r2SCAN+D3(BJ) predicts that Na₂SSe₃SnZn (space group Cm) (remark: doubtful: it includes the strain energy of another functional's geometry) has an excess enthalpy over a mechanical mixture of I-42m Na₂ZnSnS₄ and I-42m Na₂ZnSnSe₄ of 1.918 meV per atom.
N12-SX gives Na2ZnSnSe2S2 (space group C2) (remark: doubtful: it includes the strain energy of another functional's geometry) an excess enthalpy over a mechanical mixture of I-42m Na₂ZnSnS₄ and I-42m Na₂ZnSnSe₄ of 3.082 meV per atom.